Formula; Case; Functional; Remark; Energy change of reaction from isolated reactants to adsorbed products [eV]
bare Ru(0001); "reaction Ru(tmm)(CO)3 → C7H5O3Ru* + H* (by C-H scission; Ru(tmm)(CO)3 = tricarbonyl(trimethylenemethane)ruthenium) at a full inhibitor layer of 1,3-dimethylimidazol-2-ylidene (bound by IMe → C5H7N2* + ½ H2; 3.8 per nm²), less one molecule per cell,, 1.57 nm² cell"; r2SCAN+rVV10; not checked against measurements; -1.03